DFT results

t-Hf₀.₅Zr₀.₅O₂ (101) slab in vacuum (P42/nmc, 6 cation layers), (hkl) relative to a 3.6 Å × 3.6 Å × 5.2 Å cell, planes alternately Hf and Zr, adsorbate-free, 2 Sm on Hf sites with 1 V_O per 45 Å² cell, dopants one cation layer below the surface / PBEsol on r2SCAN+rVV10 geometries (remark: the same calculation in r2SCAN+rVV10 missed its lab check; the doped film is only metastable with the dopants in the middle; includes a rearrangement of a face with the dopants in the middle) / samarium segregation energy relative to the mid-slab position, negative values favorable: -0.482 eV per Sm
a free-standing (110) film of 6 cation layers cut from rutile (P42/mnm) TiO2, 2×1 cell, bare, doped with 2 Sm for Ti and 1 O vacancy per 38 Å² cell, dopants in the outermost cation layer / PBEsol on r2SCAN+rVV10 geometries (remark: the same calculation in r2SCAN+rVV10 missed its lab check; includes a lasting rearrangement of the host) / samarium segregation energy relative to the mid-slab position, negative values favorable: -0.295 eV per Sm